| crystal | symmetry | system | theory | remark | result |
|---|---|---|---|---|---|
| diffusion of the interstitial F along the Σ5 (210)[001] symmetric tilt grain boundary in fluorite NiSi2 | - | - | RPBE | not checked against measurements; some host atoms leave their sites in the lowest form | barrier height for diffusive migration along [001] 1.11 eV; barrier height for diffusive migration along [1-20] 1.11 eV; lowest activation energy for migration along the boundary minus that in the bulk 0.20 eV; migration barrier in the easiest direction minus the bulk's, plus the segregation energy -1.75 eV |
| dipalladium silicide | #189 | vacancy-mediated Fe diffusion, substitutional on the Pd site, paired with V_Pd | PBEsol on r²SCAN geometries | not checked against measurements; a lower path may be missing; activation energies built on it missed their lab check | activation energy for migration within the (001) plane 1.07 eV; upper bound on the 3D migration barrier 1.07 eV; energy of the highest solute–vacancy exchange transition state above the lowest-energy solute–vacancy pair 1.07 eV |
| boundary diffusion of interstitial O along the [001]-axis Σ5 (210) symmetric tilt grain boundary in CsCl-type RuAl | - | - | RPBE | not checked against measurements | barrier height for diffusive migration along [001] 0.27 eV; barrier height for diffusive migration along [1-20] 1.53 eV; lowest activation energy for migration along the boundary minus that in the bulk -0.99 eV; migration barrier in the easiest direction minus the bulk's, plus the segregation energy -1.87 eV |
| zinc-blende ZnS | #216 | diffusion of interstitial Cr, path: the lowest for long-range travel, charge +1 | r²SCAN | not checked against measurements | diffusion barrier 0.54 eV; migration volume ΔV_m = ∂E_m/∂P 4.3 Å³; rate of change of the diffusion barrier with equibiaxial tensile strain in the (001) plane -17 meV/%; (∂E_m/∂ε)_min over orientations, uniaxial stress along [110], tension positive -21 meV/%; maximum strain derivative of the migration barrier over orientations, uniaxial stress along [110] (tensile strain positive) 3 meV/% |
| diffusion of the pair of substitutional Al and a vacancy on Si sites along the (103)[010] symmetric tilt grain boundary in C11b WSi2 | - | - | PBEsol | not checked against measurements | barrier height for diffusive migration along [010] 1.58 eV; barrier height for diffusive migration along [-301] 2.31 eV; lowest activation energy for migration along the boundary minus that in the bulk 0.92 eV; migration barrier in the easiest direction minus the bulk's, plus the segregation energy -0.44 eV |
| diffusion of the pair of substitutional Cu and a vacancy on Al sites in bulk CsCl-type RhAl | - | - | RPBE | not checked against measurements | migration barrier E_m 2.24 eV |
| TiTaN2 | I41/amd | Ge migration by the interstitial mechanism, an ordered alloy | optB86b-vdW on r²SCAN geometries | not checked against measurements | migration barrier in all three dimensions 1.96 eV; formation energy of the highest transition state for Ge migration, referenced to bulk Ge 11.23 eV; ΔE (true interstitial − most stable form, on a host atom's site) 1.25 eV; interstitial migration energy E_m along a path that never takes a substitutional site 1.03 eV |
| Mo3Si | Pm-3n | Ag migration by the vacancy mechanism, on Mo's site, paired with a vacancy of Mo | r²SCAN | not checked against measurements; an upper bound; activation energies built on it missed their lab check | energy barrier for migration parallel to [010] 3.39 eV; upper bound on the 3D migration barrier 3.68 eV; energy of the highest solute–vacancy exchange transition state above the lowest-energy solute–vacancy pair 1.85 eV |